Q: What does PBEsol on HSE06 geometries give for the model's 2 Ge atoms bonded to three Si and one H in the Si0.75Ge0.25 in a stack of SiO2 on relaxed Si0.75Ge0.25(001) (remark: atoms' shifts narrowly missed their lab check; one small model of the interface; the alloy is an ordered stand-in)?
A: The mean initial-state Ge 2p binding-energy shift (relative to the mean line inside the Si0.75Ge0.25) is -0.10 eV, the lowest initial-state Ge 2p binding-energy shift (relative to the mean line inside the Si0.75Ge0.25) is -0.12 eV and the highest initial-state Ge 2p binding-energy shift (relative to the mean line inside the Si0.75Ge0.25) is -0.08 eV.

Q: What does PBEsol on HSE06 geometries give for the model's 3 Ge atoms bonded to three Ge and one O in the Ge in a stack of nitrided Ge(001)/GeO2 stack (remark: atoms' shifts narrowly missed their lab check; one small model of the interface)?
A: The mean initial-state Ge 2p binding-energy shift (relative to the mean line inside the Ge) is 0.12 eV, the lowest initial-state Ge 2p binding-energy shift (relative to the mean line inside the Ge) is -0.02 eV and the highest initial-state Ge 2p binding-energy shift (relative to the mean line inside the Ge) is 0.24 eV.